Computed values

Q: What does rVV10 give for monoclinic CBr3F3Ge (space group C2/m, monoclinic) (under 3 GPa pressure)?
A: The volume is 20.1 Å³ per atom.

Q: What does r²SCAN give for rhombohedral Ni3Te4 (space group R-3m, rhombohedral) (under 10 GPa pressure)?
A: The DOS near E_F (about ±0.2 eV) is 0.628 states/eV per atom.

Q: What does PET-OMat-S (machine-learned potential) give for tetragonal TaNbNi3 (space group P4mm, tetragonal)?
A: The ΔH_f is -0.24 eV/atom.

Task: estimate the r²SCAN result for Co5Al (space group Amm2) (spins ferromagnetic).
Answer: DOS near E_F (about ±0.2 eV) 0.804 states/eV per atom, DOS spin polarization near E_F -65.90 % and largest atomic spin magnetic moment 1.833 μB

Q: What does HSE06+D3 give for monoclinic Zr2Se3Te (space group C2/m, monoclinic) (+1% uniaxial deformation along [010])?
A: The computed bandgap energy is 0.52 eV.

Task: estimate the DD-RSH-CAM result for O3-NaScO2 (+4.5% shear, axes [0001] and [1-100]).
Answer: strong optical absorption onset E_onset at 10 μm⁻¹ 8.363 eV, reflectivity at 589 nm 7.281 %, n at 589 nm 1.739, k (589 nm) 0.000, n at 193 nm 1.960 and k (193 nm) 0.000

Q: What does r²SCAN give for tetragonal Ru2Al3 (space group I4/mmm, tetragonal) (under 5 GPa pressure)?
A: The a is 3.055 Å, the lattice parameter c is 14.13 Å, the theoretical density is 7.129 g/cm³, the average distance from each atom to its closest neighbor is 2.523 Å, the distance from ruthenium to the closest atom in its first coordination shell is 2.496 Å and the longest Ru bond length in the first coordination shell is 3.055 Å.

Task: estimate the MS-B86bl result for LaZnHfAs3 (space group P21/m).
Answer: DOS near E_F (about ±0.4 eV) 0.135 states/eV per atom

Task: estimate the HSE06 result for triclinic Ge6TeSe3S2 (space group P1, triclinic) (-1% isotropic strain within the (001) plane).
Answer: computed bandgap energy 0.34 eV

Task: estimate the PBEsol result for Mg2Cu (space group Fm-3m) (on the lattice of Mg2Ni).
Answer: frequency of the lowest Γ-point optical mode (negative values denote imaginary frequencies) 217.3 1/cm

Task: estimate the HSE06 result for monoclinic InAl7As7P (space group Cm, monoclinic) (under 4 GPa pressure).
Answer: computed bandgap energy 1.91 eV

Task: estimate the r²SCAN result for tetragonal TiPt2Al (space group P4/mmm, tetragonal) (-1% isotropic strain within the (001) plane).
Answer: DOS near E_F (about ±0.2 eV) 0.595 states/eV per atom, average v_F 4.016 10⁵ m/s, strain energy E_s 1.665 meV/atom and average in-plane stress (σ_xx + σ_yy)/2 (tensile > 0) -1.848 GPa

Task: estimate the LDA result for LiLuNiPb (space group F-43m) (+1% biaxial strain in the (001) plane) (remark: doubtful: the gap is so narrow that the bands may be inverted).
Answer: effective mass of electrons 0.64 m₀

Q: What does HSE06 give for tetragonal SnSi4CGe4 (space group I-4m2, tetragonal)?
A: The computed bandgap energy is 0.00 eV.

Task: estimate the r²SCAN result for SrCaNI (space group R3m).
Answer: computed smallest valence-to-conduction band gap at the same k-point 2.518 eV

Task: estimate the HISS result for tetragonal Hf2O (space group P42/mnm, tetragonal).
Answer: volume 15.4 Å³ per atom

Q: What does optB88-vdW give for orthorhombic MoRu2Co (space group Pmm2, orthorhombic)?
A: The DOS near E_F (about ±0.2 eV) is 0.884 states/eV per atom.

Q: What does MACE-MPA-0 (machine-learned potential) give for Ru2Pt4CoCu (space group C222)?
A: The ΔH_f is 0.04 eV/atom.

Q: What does AM05 give for monoclinic Ta2Co2SiGe (space group Pm, monoclinic) (remark: doubtful: it includes the strain energy of another functional's geometry)?
A: The ΔH_f is -0.20 eV/atom.

Task: estimate the PET-OMAD-S (machine-learned potential) result for V7Cu (space group I4/mmm).
Answer: Voigt–Reuss–Hill shear modulus 29.91 GPa, VRH-averaged elastic modulus E 84.78 GPa, elastic stiffness coefficient c11 221.6 GPa, elastic stiffness coefficient c12 148.4 GPa, elastic stiffness coefficient c13 146.7 GPa and elastic stiffness coefficient c33 213.4 GPa

Q: What does r2SCAN+D3(BJ) give for monoclinic C6H4INO (space group P21, monoclinic)?
A: The volume is 12.7 Å³ per atom.

Task: estimate the HSE06 result for orthorhombic HfVNi4 (space group Pmmn, orthorhombic) (remark: doubtful: it includes the strain energy of another functional's geometry).
Answer: ΔH_f -0.27 eV/atom

Q: What does PBE0 give for tetragonal InSc4N5 (space group I4/m, tetragonal)?
A: The computed smallest valence-to-conduction band gap at the same k-point is 3.225 eV.

Q: What does HSE06 give for cubic uranium dialuminide (space group Fd-3m, cubic)?
A: The magnetic moment is 1.08 Bohr magnetons per atom.